Computed values

According to LDA, Sn₂SeTe (Pmn2₁, no. 31) has a volume per atom of 28.1 Å3/atom.